DFT results

When cubic RuCu2Al (Fm-3m) is calculated with PW91, the enthalpy of formation is 0.0 eV per atom. We ran rev-vdW-DF2 on hexagonal BN (P-6m2) (initial symmetry P-6m2) and found that its enthalpy of formation is -1.4 eV per atom. As measured, BN (phase not stated) has a formation enthalpy of -60.7 kcal/mol (powder, 298 K, combustion calorimetry). We ran PW91 on hexagonal HfGa2 (P6/mmm) and found that its enthalpy of formation is -0.3 eV per atom. When tetragonal ordered Hf0.5Zr0.25Ti0.25N (I4/mmm) is calculated with PBEsol, the enthalpy of formation is -1.9 eV per atom.